Task: estimate the TASK result for rhombohedral ordered Ga₀.₅Al₀.₅N [R-3m] (shear strain of +3% between the [0001] and [1-100] directions).
Answer: calculated VBM–CBM gap 3.66 eV

Q: What does DFT-r2SCAN give for In2Ga2SeS3 [Pm]?
A: The theoretical density is 3.849 g/cm³, the mean NN distance is 2.416 Å, the a is 6.925 Å, the b lattice parameter is 3.735 Å, the lattice constant c is 9.623 Å and the angle β between the conventional lattice vectors a and c is 109.4 °.

Task: estimate the r2SCAN+SOC result for SrLaAgCu [F-43m].
Answer: volume 26.7 Å^3/atom

Task: estimate the DFT (LDA) result for trigonal La₃In₂Ge [P-3m1] (remark: doubtful: it includes the strain energy of another functional's geometry).
Answer: ΔE_f -0.57 eV per atom